[PBEsol+U] LaCrCl3F3 (Fmm2): maximum local spin moment = 2.928 Bohr magnetons
[DFT-HSE06] TiRuTaVO8 (Imm2) (remark: doubtful): maximum local spin moment = 1.055 Bohr magnetons
[DFT-HSE06] Li2NiO2, film, in (0001) orientation,, about 10 Å thick, with Cu for the outermost Li: maximum local spin moment = 1.678 Bohr magnetons
[DFT-PBEsol] CdCo2F6 (P-31m), (10-10) surface, 4.5 Å film: maximum local spin moment = 2.440 Bohr magnetons
[DFT-HSE06] KGdS2(11-20) slab (R-3m), 8.1 Å film: maximum local spin moment = 6.878 Bohr magnetons
[DFT-HSE06] SrMnBi2 (C2), V_Bi^{×} center (8-fold site), 32-atom cell: maximum local spin moment = 4.265 Bohr magnetons
[DFT-HSE06] A-type Ho2O3 (remark: not the ground state): maximum local spin moment = 3.937 Bohr magnetons
[DFT-HSE06] EuCd2Sb2 (P-3m1), (0001) surface, 22.3 Å film: maximum local spin moment = 6.984 Bohr magnetons
[DFT-r2SCAN] MgZnPbMnO6 (R3): maximum local spin moment = 2.801 Bohr magnetons
[HISS] CrNiP (P-62m): maximum local spin moment = 3.472 Bohr magnetons
[DFT-r2SCAN] CoCu7(0 1 0) slab (P21/m), 3.7 Å film (remark: doubtful: the result may have an error that comes from the set-up or the analysis): maximum local spin moment = 2.079 Bohr magnetons
[PBEsol+SOC] UNCl(1 0 0) slab (P4/nmm), 3.8 Å film: maximum local spin moment = 1.602 Bohr magnetons, max. abs. orbital moment on a single atom = 2.641 Bohr magnetons
[DFT-r2SCAN] Fr5AuBr4 (Fmmm), Se_Br center (site 2 of 2), 1 in 12 (remark: doubtful: two programs disagree under PBEsol): maximum local spin moment = 0.858 Bohr magnetons
[DFT-PBEsol] β-NaFeO2-type MgSiN2, Re_Mg center, 12.5% Re (remark: doubtful: differences from other cells or methods may come from unequal k-meshes, smearings or other settings): maximum local spin moment = 0.410 Bohr magnetons
[MS-PBEl] La3FeAl2O9 (P-3m1): maximum local spin moment = 0.958 Bohr magnetons
[DFT-PBEsol] SiO2 (P-1), Pt substituting for Si (site 1 of 2), 1 in 12 (remark: doubtful: two programs disagree under PBEsol): maximum local spin moment = 0.906 Bohr magnetons
[mBEEF] TiCu2F8 (P-3m1): maximum local spin moment = 0.825 Bohr magnetons
[HSE12] Mn3SnN (Pm-3m): maximum local spin moment = 3.166 Bohr magnetons; vs experimental value: Mn3SnN (T1 tetragonal (c/a > 1)): ordered moment 3.5 μB (for Mn, Mn(III) site, approximate, preliminary data, neutron diffraction)
[MS-PBEl] BaCuCrTeS2 (P21/m): maximum local spin moment = 3.111 Bohr magnetons
[DFT-PBEsol] V3PO7, film, in (11-20) orientation,, about 8 Å thick (on the ordered crystal's own axes): maximum local spin moment = 1.684 Bohr magnetons
[PBEsol+SOC] NiAsO4 (I41md): maximum local spin moment = 0.785 Bohr magnetons, max. abs. orbital moment on a single atom = 0.074 Bohr magnetons
[BEEF-vdW] NdNi2B2C (I4/mmm): maximum local spin moment = 2.964 Bohr magnetons
[DFT-PBEsol] In4Ga2AlP7 (R3m), V_In^{×} center (site 4 of 4), 42-atom cell: maximum local spin moment = 0.330 Bohr magnetons
[DFT-r2SCAN] Rh2O3(II)-type Fe2O3 (Pbcn), Se_O center (site 1 of 2), 1 in 24: maximum local spin moment = 4.047 Bohr magnetons